Calculated properties

When the band of the O-H stretch of weakly hydrogen-bonded OH bonded to Si (3 modes per cell) at the reacting site after the step O-MoCl4* + BEt3 → O-MoEtCl3* + BEt2Cl (earlier: MoCl5 binds at O-H and loses Cl as HCl) on α-cristobalite SiO2(101) with 4.9 single silanols per nm² (1.6 nm² cell) is calculated with r²SCAN+rVV10 (remark: such values missed their lab check in r2SCAN+rVV10; the product may have lower forms), the intensity-weighted average harmonic wavenumber is 3750 1/cm and the harmonic wavenumber with deuterium substituted for hydrogen is 2732 1/cm.

We ran rev-vdW-DF2 on the band of the rock of CH3 bonded to Al and Mo (mixed with the rock of CH3 bonded to Al; the lower in wavenumber of 2 such; one mode per cell) at the reacting site after the step AlMe3 → AlMe2* + Me* on bare Mo(110) (1.1 nm² cell) (remark: such values missed their lab check in r2SCAN+rVV10; the product may have lower forms) and found that its harmonic frequency ω is 557 1/cm.

When the O(F)–O(F) center in fluorite calcium fluoride (charge 0, D2h symmetry, local vibrational mode: the 3rd highest of 3) is calculated with RPBE at r²SCAN's lattice (remark: may lie within the host's longitudinal optical band), the harmonic frequency ω is 446 1/cm.

When the band of the rock of NH2 bonded to Si (mixed with the antisymmetric Si-N stretch of NH bonded to two Si; 3 modes per cell) at the reacting site before the step N-H* + Hf(OMe)4 → N-Hf(OMe)3* + MeOH on β-Si3N4(0001) functionalized with NH2 at 6.0/nm² and NH at 6.0/nm² (cell area 1.5 nm²) is calculated with r²SCAN+rVV10 (remark: such values missed their lab check in r2SCAN+rVV10; less sure, as it couples to atoms that were held), the intensity-weighted average harmonic wavenumber is 890 1/cm and the harmonic wavenumber with deuterium substituted for hydrogen is 717 1/cm.

We ran r²SCAN+rVV10 on the band of the C-O stretch of O bonded to C and two W (the higher in wavenumber of 2 such; one mode per cell) at the reacting site after the step Mo(CO)6 → Mo(CO)5* + CO* on W(110) with no preadsorbed species (cell area 1.1 nm²) (remark: such values missed their lab check in r2SCAN+rVV10; the product may have lower forms) and found that its harmonic frequency ω is 1389 1/cm.

We ran rev-vdW-DF2 on the band of the bend of NH bonded to three Al (the highest in wavenumber of 4 such; one mode per cell) at the reacting site after the step N-H* + HfCl4 → N-HfCl3* + HCl on AlN(10-10), with one NH2 on each top Al and one H on each top N (0.9 nm² cell) (remark: the product may have lower forms) and found that its harmonic frequency ω is 1073 1/cm.

We ran r²SCAN+rVV10 on a gain peak (mostly the symmetric C-H stretch of CH3 bonded to N) in the infrared difference spectrum (after less before, reacting groups only, field normal to the surface, 20 cm-1 line width) of the step Si-H* + Hf(NMe2)4 → Si-Hf(NMe2)3* + HNMe2 on (0001) face of 4H-SiC with each surface silicon capped by a single hydrogen atom (cell area 1.0 nm²) (remark: the product may have lower forms) and found that its harmonic frequency ω is 2946 1/cm.

When O on P's site next to O on P's site in zinc-blende InP in F-43m (charge +2, C2v symmetry, local vibrational mode: the 3rd highest of 6, shared by the defect's O and O) is calculated with PBEsol at r²SCAN's lattice (remark: the structure may be metastable in r2SCAN), the harmonic vibrational frequency (64-site supercell, single k-point) is 370 1/cm.

We ran r²SCAN+rVV10 on the band of the antisymmetric Mo-F stretch of F bonded to Hf and Mo (one mode per cell) at the reacting site after the step MoF6 → MoF5* + F* on bare (-111) surface of monoclinic HfO2 (cell area 1.3 nm²) (remark: such values missed their lab check in r2SCAN+rVV10; other bonds also changed, which the equation doesn't show; the product may have lower forms; less sure, as it couples to atoms that were held) and found that its harmonic frequency ω is 407 1/cm.

When the band of the scissor of NH2 bonded to two Ru (2 modes per cell) at the reacting site after the step N2H4 → NH2* + NH2* (N2H4 dissociates at its N-N bond) on Ru(0001) with no preadsorbed species (cell area 1.0 nm²) is calculated with r²SCAN+rVV10 (remark: such values missed their lab check in r2SCAN+rVV10; the product may have lower forms), the intensity-weighted average harmonic wavenumber is 1545 1/cm and the harmonic wavenumber with deuterium substituted for hydrogen is 1138 1/cm.

When the band of the Si-Cl stretch of Cl bonded to Si (mixed with the Si-Si stretch of Si bonded to three Cl and Si; the higher in wavenumber of 2 such; one mode per cell) at the reacting site after the step O-Si(SiCl3)Cl2* + H2O → O-Si(SiCl3)Cl(OH)* + HCl (earlier: Si2Cl6 binds at O-H and loses Cl as HCl; SiCl3 = trichlorosilyl) on amorphous InGaZnO4 surface model (OH coverage = 6.9 nm⁻²) (cell area 1.2 nm²) is calculated with r²SCAN+rVV10 (remark: such values missed their lab check in r2SCAN+rVV10; one small patch, and a learned potential made the glass; the product may have lower forms), the harmonic frequency ω is 607 1/cm and the harmonic wavenumber with deuterium substituted for hydrogen is 603 1/cm.

When the band of the C-C stretch of CH3 bonded to C (one mode per cell) at the reacting site before the step Et* + H* → C2H6 (earlier: C2H6 dissociates at a bond to H) on bare Rh(111) (1.0 nm² cell) is calculated with r²SCAN+rVV10 (remark: such values missed their lab check in r2SCAN+rVV10), the harmonic frequency ω is 1011 1/cm.

We ran r²SCAN+rVV10 on the band of the wag of NH2 bonded to Ge (mixed with the Ge-N stretch of NH2 bonded to Ge; one mode per cell) at the reacting site after the step NH3(g) → NH2* + H* (at the two atoms of one dimer (bare Ge and bare Ge)) on otherwise H-terminated Si(001)-2×1 (cell area 2.4 nm²) (remark: the product may have lower forms) and found that its harmonic frequency ω is 526 1/cm and its harmonic wavenumber with deuterium substituted for hydrogen is 429 1/cm.

We ran r²SCAN+rVV10 on the band of the antisymmetric Si-O stretch of O bonded to two Si (one mode per cell) at the reacting site after the step O-H* + SiMe3(NMe2) → O-SiMe3* + HNMe2 on Si0.5Ge0.5(100), with OH on each dimer's Si and H on its Ge, on alternate sides of the row (1.2 nm² cell) (remark: one random arrangement of the alloy; the product may have lower forms) and found that its harmonic frequency ω is 1050 1/cm and its harmonic wavenumber with deuterium substituted for hydrogen is 1054 1/cm.

We ran RPBE at r²SCAN's lattice on the F(O)–Ti(Hf) center in hafnon (hafnium orthosilicate) (charge -1, Cs symmetry, local vibrational mode: the only one, mainly a stretch of Si-F, in a phonon gap) (remark: its lab check passed, but had no case like this) and found that its harmonic frequency ω is 745 1/cm.

We ran r²SCAN+rVV10 on the band of the rock of CH3 bonded to Si (the 3rd highest in wavenumber of 3 such; one mode per cell) at the reacting site before the step SiMe3* → SiMe2* + Me* (earlier: SiMe3(NMe2) dissociates at its bond to NMe2) on Al(111) with no preadsorbed species (cell area 1.1 nm²) (remark: such values missed their lab check in r2SCAN+rVV10) and found that its harmonic frequency ω is 667 1/cm and its harmonic wavenumber with deuterium substituted for hydrogen is 501 1/cm.